Computed values

CaY2O4 in Pnma, elements: metals by r2SCAN => minimum anti-site pair energy 0.39 eV
Ba5Ru8O24(O2)2 in C2/m by r2SCAN => site magnetic moment (max.) 1.38 Bohr magnetons, saturation magnetic polarisation J_s 0.04 T, ferromagnetic stabilization energy relative to the lowest competing magnetic order -240 meV per magnetic atom
LiTlBa2Mg4Cr2O8(PO4)4 in R3 by r2SCAN+rVV10 => volume 12.2 Å^3/atom
ScCoSi (101) surface in Pnma by PET-MAD, on structures that it relaxed and DFT didn't (remark: on (101), next to Co, Sc and Si) => MLIP activation barrier E_a for N2 dissociation from the gas phase at MLIP-optimized geometries 0.71 eV, co-adsorption energy of neighbouring N2 fragments from a machine-learning interatomic potential at its own optimised geometries -0.03 eV
Na5WSbSe2S6 in P2 by r2SCAN => volume 26.0 Å^3/atom
Lu2Zr3C2O4 in P-3m1 by r2SCAN => density 8.33 g/cm^3, E_hull (compound itself excluded from the hull) 96 meV/atom, E_coh per atom 7.31 eV/atom, total DOS at the Fermi energy 0.13 per eV per atom
Y3Pd5 in Cmcm by r2SCAN => volume 19.6 Å^3/atom
HgTa2S4 in P1 by r2SCAN+rVV10 => site magnetic moment (max.) 0.29 Bohr magnetons, saturation magnetic polarisation J_s 0.00 T, magnitude of the spin polarization at the Fermi level 0.00 %, ferromagnetic stabilization energy relative to the lowest competing magnetic order -10 meV per magnetic atom
LiMg2Te2I in Cmc21 by r2SCAN+rVV10 => computed E_gap 3.34 eV
SmRu2Si2 in I4/mmm by r2SCAN => bulk modulus 151 GPa
PdAuSi in P-62m, face: (0 0 1) by a learned potential, on slabs that it relaxed and DFT didn't => Wulff-averaged surface energy from slabs optimized by a machine learning interatomic potential without DFT relaxation 1.13 J m⁻², area fraction of the dominant facet family in the Wulff shape (MLIP-relaxed slabs, no DFT relaxation) 63 %, equilibrium morphology flatness from MLFF-optimised slabs without DFT re-optimisation 1.08, equilibrium crystal shape (ECS) elongation from MLFF-relaxed slabs without DFT relaxation 1, Wulff particle sphericity Ψ (surface slabs relaxed by a machine-learning force field, not DFT) 0.95, area fraction of {001} facets in the Wulff shape (MLIP-relaxed slabs, no DFT relaxation) 0.00 %
Cd5Zn(OH)S5Cl in P21/m by HSE06+D3 => computed E_gap 2.42 eV
BaCa7Mn15BeP16 (20-1) surface in Cm by r2SCAN => specific surface energy 0.69 J m⁻²
Cd(OH)F in P-3m1 by HSE06 => computed E_gap 3.94 eV
Mo4PdInN2 in P2/m by r2SCAN => density 9.84 g/cm^3, E_hull (compound itself excluded from the hull) 108 meV/atom, E_coh per atom 5.13 eV/atom, total DOS at the Fermi energy 0.52 per eV per atom
Sb(SeO3)F3 in C2/m by vdW-DF-cx => density 3.93 g/cm^3, E_hull (compound itself excluded from the hull) -6 meV/atom
Ba2Cu2ThSe5 in C2/m by r2SCAN => formation energy from the elements -1.68 eV/atom
CsHf4Nb4Si8Sb4Te4 in Cmmm by r2SCAN+rVV10 => modulus of elasticity in shear 44 GPa, elastic modulus 107 GPa
Cu2HfI6 in P1 by r2SCAN+D4 => volume 35.5 Å^3/atom
RhO2 in Pnma by r2SCAN+rVV10 => site magnetic moment (max.) 0.29 Bohr magnetons, saturation magnetic polarisation J_s 0.00 T, magnitude of the spin polarization at the Fermi level 0.00 %, ferromagnetic stabilization energy relative to the lowest competing magnetic order -12.7 meV per magnetic atom
Ca8Mo7O28(AsO4) in P-4 by r2SCAN+U (remark: the magnetic order is undecided) => site magnetic moment (max.) 0.15 Bohr magnetons, saturation magnetic polarisation J_s 0.02 T, magnitude of the spin polarization at the Fermi level 98 %
Sc3Pt in P63/mmc by r2SCAN => net spin moment 0.00 μ_B/atom
TaWC2 in R-3m by r2SCAN => net spin moment 0.00 μ_B/atom
InN in F-43m by r2SCAN => formation energy from the elements -0.09 eV/atom; vs experiment: InN (wurtzite, P63mc): formation enthalpy -0.0997 eV/atom (298 K)